1. dissociative ionization of gaseous AgCl(C2H4) by electron impact to give AgCl + C2H4⁺ + 2 e⁻: PBE0-D3(BJ)//ωB97X-D3(BJ) (remark: not checked against measurements) thermochemical threshold energy at 0 K 11.38 eV
2. the gas-phase dissociative electron attachment e⁻ + GaCl2(SMe) → GaCl2⁻ + SMe: PBE0-D3(BJ)//ωB97X-D3(BJ) (remark: not checked against measurements) thermochemical threshold energy at 0 K 0.22 eV